Simulation summary

[DD-r2SCANH with spin-orbit coupling] MgZn2S3 (No. 36): calculated band gap = 4.64 eV
[r2SCANh] Ag8Cd4ZrSi3S16 (No. 119): volume = 22.8 Å³/atom
[r2SCAN] ThPb3 (Pm-3m), (111) surface (remark: on (111), next to Th): energy of NH3's fragments side by side in r2SCAN = -0.38 eV
[r2SCAN+rVV10] Sr2CaZr3O9 (No. 123): density-of-states mass of the electrons = 1.36 mₑ, density-of-states mass of the holes = 5.41 mₑ, electrons' least distance to the next band, among the states near their edge = 0.00 eV, electron mass in the lightest direction = 0.55 mₑ, electron mass in the heaviest direction = 0.59 mₑ, distance from the electrons' edge to the other spin's = 0.00 eV